Simulation summary

* Zr-doped (10-12)[1-210] symmetric tilt GB in hcp Ru, Ru substitutional site, 3.4 Å off the boundary plane, 1 solute/0.69 nm²: r2SCAN (remark: this method missed its lab check) segregation energy relative to a substitutional site in bulk Ru (negative = favorable segregation) -0.29 eV